| Crystal | Space group | System | Theory | Remark | Result | measured |
|---|---|---|---|---|---|---|
| Ga2GeTe | #122 | - | r²SCAN+rVV10 | - | degree of elongation of the equilibrium particle shape 1.04; ECS flatness 1; fractional area of the dominant set of symmetry-equivalent faces on the Wulff polyhedron 38 %; Wulff-averaged surface energy 0.761 J m-2; formation energy E_f of 5 nm NPs -0.070 eV atom⁻¹; ECS sphericity 0.96 | - |
| (0001)-oriented Ta5W2 surface | #166 | - | DFT-r2SCAN | - | γ_surf 3.09 J m-2 | - |
| (001)-oriented I3Y2 surface | #12 | - | band alignment in G0W0 (on r²SCAN's bands) | - | G0W0 ionization potential 5.11 eV; one-shot GW electron affinity at the most stable facet 4.04 eV | - |
| Ba9Ca17ZnO27 | P3m1 | - | r²SCAN0 | - | atomic volume 15.8 Å3/atom | - |
| CrNi15Sb4 | #123 | - | DFT-r2SCAN | - | atomic volume 12.3 Å3/atom | - |
| Ti4N5 | I4/m | interstitial F | DFT-r2SCAN | with one N atom pushed out of its site | ΔV_rel(F_i) 18.9 Å^3 | - |
| copper(II) iodate | #4 | - | r²SCAN+U+rVV10 | - | theoretical density 5.43 g/cm^3; E_hull (compound itself excluded from the hull) -57 meV atom⁻¹ | density = 5.275 g/cm³ (α, monoclinic) |
| 1T-hafnium diselenide | #164 | - | r²SCAN+D4 | - | exfoliation energy normalised by in-plane area 13.8 meV/Å^2 | - |
| (100)-oriented antiperovskite OPbSr3 surface | - | - | r²SCAN+rVV10 | - | γ_surf 0.94 J m-2 | - |
| FGaO | #92 | - | DFT-HSE06 | - | computed minimum direct energy gap 5.07 eV; computed electronic band gap Eg with SOC included 5.07 eV | - |
| HgMg4Se5 | #119 | - | r²SCAN+rVV10 | - | magnetic moment 0.00 μB per atom | - |
| (01-11)-oriented Co4FeGa surface | #156 | - | DFT-r2SCAN | - | γ_surf 2.34 J m-2 | - |
| Sc5S7 | C2/m | interstitial Sc | DFT-r2SCAN | - | ΔV_rel(Sc_i) 21.9 Å^3; change in total magnetization of the cell upon insertion of one Sc atom 1.4 Bohr magnetons | - |
| Si2Ta3Ti | #42 | - | DFT-r2SCAN | - | enthalpy of formation -0.65 eV atom⁻¹ | - |
| In2SnTe | #122 | - | HSE06+D3 | - | atomic volume 34.6 Å3/atom | - |
| (10-10)-oriented Na6O4Zn surface | #186 | - | r²SCAN+rVV10 | - | γ_surf 0.63 J m-2 | - |
| O7Pt2Tl2 | #227 | - | a search for surface states (r²SCAN) | may differ on a face or cut of like energy; a learned potential puts a cut that couldn't be used 0.16 J/m² lower | computed extent of unoccupied surface states into the band gap 0.16 eV; computed intrusion of filled surface bands into the bulk gap 0.78 eV; computed total in-gap energy width of surface states 0.94 eV | - |
| GaSiTc | #139 | pair: Ga Si | PET-MAD scaled to r²SCAN, in a cluster expansion on structures that the potential relaxed and DFT didn't | - | antisite fraction at 1000 K (MLIP cluster expansion scaled to DFT) 0.2 %; E_ord (MLIP-CE, scaled to DFT) 129 meV atom⁻¹ | - |
| Mg3Cd8BeTe12 | P1 | - | HSEsol | - | magnetic moment 0.00 μB per atom | - |
| Li2Ti2Sb2O | I4/mmm | - | r²SCAN+rVV10 | - | degree of elongation of the equilibrium particle shape 1; ECS flatness 2.26; fractional area of the dominant set of symmetry-equivalent faces on the Wulff polyhedron 50 %; Wulff-averaged surface energy 0.736 J m-2; formation energy E_f of 5 nm NPs -1.187 eV atom⁻¹; ECS sphericity 0.82 | - |
| SbSe | #64 | - | r²SCAN+D4 | - | elastic shear modulus 16 GPa; modulus of elasticity in tension 41 GPa | - |
| SrMg8Cd3S12 | P1 | - | r²SCANh | - | magnetic moment 0.00 μB per atom | - |
| In2SeSn | #122 | - | r²SCAN+rVV10 | - | degree of elongation of the equilibrium particle shape 1.07; ECS flatness 1; Wulff-averaged surface energy 0.536 J m-2; formation energy E_f of 5 nm NPs -0.144 eV atom⁻¹; ECS sphericity 0.95 | - |
| Mo2S3Se | #156 | - | r²SCAN+D4 | - | theoretical density 5.41 g/cm^3; E_hull (compound itself excluded from the hull) 7 meV atom⁻¹ | - |